compound	space group	theory	result
PbZn4Se5	I4/mmm	DFT-r2SCAN	density 6.753 g/cm³; mean distance to the nearest neighbour 2.596 Å; lattice constant a 3.967 Å; lattice constant c 26.98 Å; mean distance from the Se site to its 6 nearest neighbours 2.770 Å
TiAg5	Cmmm	DFT-PBEsol	volume 16.6 Å³/atom